| formula | symmetry | system | method | energy relative to the unstrained cell [meV/atom] | uniaxial stress, positive in tension [GPa] |
|---|---|---|---|---|---|
| orthorhombic Hf3TaN4 | No. 25 | +2.25% strain along [100], no Poisson relaxation | MACE-MPA-0 (machine-learned potential) | 8.645 | 10.51 |